Calculated properties

Compound & Symmetry & Case & Theory & Remark & ω_max(Γ) [cm-1] \\
\hline
tetragonal ordered CdSn0.5Ge0.5N2 & I-4, No. 82 & using the Zn2SnGeN4 cell parameters & HSE06 & without LO-TO splitting & 888 \\